Calculations on CoPd [P63/mmc] with DFT-LDA yield a volume per atom of 12.4 Å³ per atom.